{"formula": "gaseous SiCl2F2", "xc": "ωB97X-D3(BJ)", "μ_tot [D]": 0.66}
{"formula": "gaseous Pb(C15H27Si)2 (C15H27Si has SMILES Cc1c(C)c([Si](C)(C)C(C)(C)C)[c-](C)c1C)", "case": "from the solid, SG P21/c, 2 formula units in the primitive cell, crystallographic disorder modelled as ordered", "xc": "rev-vdW-DF2", "total dipole moment μ_tot [D]": 0.15, "⟨Pb–C⟩ [Å]": 2.772}
{"formula": "gaseous BBr2NHC(CH3)3", "xc": "ωB97X-D3(BJ)", "μ_tot [D]": 3.54}
{"formula": "gaseous C4H10BCl3O (SMILES CC[O+](CC)[B-](Cl)(Cl)Cl)", "case": "from the crystal with space group Pbcn, 8 formula units per primitive cell", "xc": "rev-vdW-DF2", "total dipole moment μ_tot [D]": 6.70, "lowest ω_harm [cm⁻¹]": 59, "⟨B–Cl⟩ [Å]": 1.832, "⟨B–O⟩ [Å]": 1.601}